| Compound | Symmetry | System | Theory | Remark | Apparent carrier density from the size of the mean Hall coefficient at 295 K [×10²² cm⁻³] | Hall mobility at 295 K per nm of mean free path [cm²/(V s)] |
|---|---|---|---|---|---|---|
| orthorhombic Ge2 Pt1 Y1 | Immm, #71 | relaxed using the r2SCAN functional, a the shortest axis and c the longest | HSE06 + Boltzmann transport with a constant mean free path | the same calculation in r2SCAN missed its lab check; so anisotropic that a polycrystal's value can lie far from the mean | 1.36 | 1.73 |
| tetragonal Li2 Sn5 | P4/mbm, #127 | relaxed using the r2SCAN functional | LAK + Boltzmann transport with a constant mean free path | the same calculation in r2SCAN missed its lab check | 27.4 | 0.212 |